Within MACE-MPA-0 (machine-learned potential), Co2IrSi3 [#123] is found to have an elastic stiffness constant C44 of 58.24 GPa, a Poisson's ratio (Voigt–Reuss–Hill average) of 0.413, a longitudinal wave velocity of the polycrystalline aggregate of 5.982 km s⁻¹, an isotropic aggregate V_S of 2.303 km s⁻¹ and a θ_D from the mean sound velocity of 345.3 K.
chalcopyrite MgSiAs2 [I-42d] was studied in DFT-PBEsol, where its elastic stiffness constant C44 equals 41.00 GPa, its Poisson's ratio (Voigt–Reuss–Hill average) equals 0.311, its longitudinal wave velocity of the polycrystalline aggregate equals 5.241 km s⁻¹, its isotropic aggregate V_S equals 2.744 km s⁻¹ and its θ_D from the mean sound velocity equals 319.5 K.
La2PtAu [#160] was studied in PET-MAD-S 1.6 (machine-learned potential), where its elastic stiffness constant C44 equals 21.62 GPa, its Poisson's ratio (Voigt–Reuss–Hill average) equals 0.381, its longitudinal wave velocity of the polycrystalline aggregate equals 2.865 km s⁻¹, its isotropic aggregate V_S equals 1.256 km s⁻¹ and its θ_D from the mean sound velocity equals 137.9 K.
Within Stillinger-Weber (force field), HgZn3Se2Te2 [#156] is found to have an elastic stiffness constant C44 of 19.64 GPa, a Poisson's ratio (Voigt–Reuss–Hill average) of 0.337, a longitudinal wave velocity of the polycrystalline aggregate of 3.845 km s⁻¹, an isotropic aggregate V_S of 1.905 km s⁻¹ and a θ_D from the mean sound velocity of 213.4 K.
Pb7Se5Te2 [R-3m] was studied in PET-MAD-S 1.6 (machine-learned potential), where its elastic stiffness constant C44 equals 35.99 GPa, its Poisson's ratio (Voigt–Reuss–Hill average) equals 0.291, its longitudinal wave velocity of the polycrystalline aggregate equals 3.024 km s⁻¹, its isotropic aggregate V_S equals 1.642 km s⁻¹ and its θ_D from the mean sound velocity equals 173.4 K.
Cs2LiGaCl6 [#164] was studied in PET-OMat-S (machine-learned potential), where its elastic stiffness constant C44 equals 2.26 GPa, its Poisson's ratio (Voigt–Reuss–Hill average) equals 0.299, its longitudinal wave velocity of the polycrystalline aggregate equals 2.417 km s⁻¹, its isotropic aggregate V_S equals 1.293 km s⁻¹ and its θ_D from the mean sound velocity equals 139.3 K.
Within SevenNet-l3i5 (machine-learned potential), MgCu2Zn2O5 [#160] is found to have an elastic stiffness constant C44 of 19.08 GPa, a Poisson's ratio (Voigt–Reuss–Hill average) of 0.408, a longitudinal wave velocity of the polycrystalline aggregate of 5.429 km s⁻¹, an isotropic aggregate V_S of 2.144 km s⁻¹ and a θ_D from the mean sound velocity of 315.1 K.
Rb2NaRhH6 [#164] was studied in hybrid DFT (HSE06), where its elastic stiffness constant C44 equals 4.11 GPa, its highest Gamma-point phonon wavenumber of the calculated cell equals 1845 cm⁻¹, its Poisson's ratio (Voigt–Reuss–Hill average) equals 0.233, its longitudinal wave velocity of the polycrystalline aggregate equals 2.974 km s⁻¹, its isotropic aggregate V_S equals 1.755 km s⁻¹ and its θ_D from the mean sound velocity equals 220.4 K.
Within PET-MAD-S 1.6 (machine-learned potential), Au2PtZn4 [R-3m] is found to have an elastic stiffness constant C44 of 18.54 GPa, a Poisson's ratio (Voigt–Reuss–Hill average) of 0.399, a longitudinal wave velocity of the polycrystalline aggregate of 3.238 km s⁻¹, an isotropic aggregate V_S of 1.326 km s⁻¹ and a θ_D from the mean sound velocity of 176.1 K.
BaCaPdGa [#160] was studied in PET-OMAD-S (machine-learned potential), where its elastic stiffness constant C44 equals 3.86 GPa, its Poisson's ratio (Voigt–Reuss–Hill average) equals 0.396, its longitudinal wave velocity of the polycrystalline aggregate equals 2.817 km s⁻¹, its isotropic aggregate V_S equals 1.170 km s⁻¹ and its θ_D from the mean sound velocity equals 124.2 K.
Zr6Ti4AgAu [I4/mmm] was studied in PET-MAD-S 1.6 (machine-learned potential), where its elastic stiffness constant C44 equals 55.05 GPa, its Poisson's ratio (Voigt–Reuss–Hill average) equals 0.350, its longitudinal wave velocity of the polycrystalline aggregate equals 4.313 km s⁻¹, its isotropic aggregate V_S equals 2.074 km s⁻¹ and its θ_D from the mean sound velocity equals 254.4 K.
Within DFT-PBEsol, NaKCd2As2 [#99] is found to have an elastic stiffness constant C44 of 11.77 GPa, a Poisson's ratio (Voigt–Reuss–Hill average) of 0.282, a longitudinal wave velocity of the polycrystalline aggregate of 3.248 km s⁻¹, an isotropic aggregate V_S of 1.789 km s⁻¹ and a θ_D from the mean sound velocity of 202.2 K.
Within Stillinger-Weber (force field), Cd2Hg2ZnSe5 [R3m] is found to have an elastic stiffness constant C44 of 19.95 GPa, a Poisson's ratio (Voigt–Reuss–Hill average) of 0.308, a longitudinal wave velocity of the polycrystalline aggregate of 3.607 km s⁻¹, an isotropic aggregate V_S of 1.901 km s⁻¹ and a θ_D from the mean sound velocity of 211.6 K.
Within PET-OMAD-S (machine-learned potential), MgCuZn [#107] is found to have an elastic stiffness constant C44 of 67.14 GPa, a Poisson's ratio (Voigt–Reuss–Hill average) of 0.294, a longitudinal wave velocity of the polycrystalline aggregate of 4.582 km s⁻¹, an isotropic aggregate V_S of 2.473 km s⁻¹ and a θ_D from the mean sound velocity of 336.0 K.
RbCu3Se2 [#164] was studied in PET-OMAD-S (machine-learned potential), where its elastic stiffness constant C44 equals 16.02 GPa, its Poisson's ratio (Voigt–Reuss–Hill average) equals 0.262, its longitudinal wave velocity of the polycrystalline aggregate equals 2.655 km s⁻¹, its isotropic aggregate V_S equals 1.508 km s⁻¹ and its θ_D from the mean sound velocity equals 167.5 K.
Ga3SbN3As [#156] was studied in MACE-MPA-0 (machine-learned potential), where its elastic stiffness constant C44 equals 7.86 GPa and its Poisson's ratio (Voigt–Reuss–Hill average) equals 0.335.
Ti2N2O [I4/mmm] was studied in PET-OMAD-S (machine-learned potential), where its elastic stiffness constant C44 equals 21.01 GPa and its Poisson's ratio (Voigt–Reuss–Hill average) equals 0.389.
Within hybrid DFT (HSE06), BaSrCuAg [F-43m] is found to have an elastic stiffness constant C44 of 12.32 GPa, a Poisson's ratio (Voigt–Reuss–Hill average) of 0.269, a longitudinal wave velocity of the polycrystalline aggregate of 2.813 km s⁻¹, an isotropic aggregate V_S of 1.581 km s⁻¹ and a θ_D from the mean sound velocity of 165.6 K.
HgB2C8N8 [#164] was studied in HSE06+D3(BJ), where its elastic stiffness constant C44 equals 5.36 GPa and its Poisson's ratio (Voigt–Reuss–Hill average) equals 0.337.
Ti4As5 [I4/m] was studied in PET-OMat-S (machine-learned potential), where its elastic stiffness constant C44 equals 31.85 GPa, its Poisson's ratio (Voigt–Reuss–Hill average) equals 0.269, its longitudinal wave velocity of the polycrystalline aggregate equals 5.254 km s⁻¹, its isotropic aggregate V_S equals 2.952 km s⁻¹ and its θ_D from the mean sound velocity equals 369.5 K.
Within hybrid DFT (HSE06), YScPd2 [#225] is found to have an elastic stiffness constant C44 of 22.25 GPa, a Poisson's ratio (Voigt–Reuss–Hill average) of 0.375, a longitudinal wave velocity of the polycrystalline aggregate of 4.380 km s⁻¹, an isotropic aggregate V_S of 1.959 km s⁻¹ and a θ_D from the mean sound velocity of 243.1 K.
Within HISS, TaZrCrMo3 [R3m] is found to have an elastic stiffness constant C44 of 70.84 GPa, a Poisson's ratio (Voigt–Reuss–Hill average) of 0.344, a longitudinal wave velocity of the polycrystalline aggregate of 5.829 km s⁻¹, an isotropic aggregate V_S of 2.840 km s⁻¹ and a θ_D from the mean sound velocity of 372.8 K.
In3GaS4 [#160] was studied in MACE-MPA-0+D3(BJ) (machine-learned potential), where its elastic stiffness constant C44 equals 7.33 GPa and its Poisson's ratio (Voigt–Reuss–Hill average) equals 0.208.
Within PET-OMat-S (machine-learned potential), VNi2Ga [#123] is found to have an elastic stiffness constant C44 of 111.6 GPa, a Poisson's ratio (Voigt–Reuss–Hill average) of 0.314, a longitudinal wave velocity of the polycrystalline aggregate of 5.771 km s⁻¹, an isotropic aggregate V_S of 3.005 km s⁻¹ and a θ_D from the mean sound velocity of 436.1 K.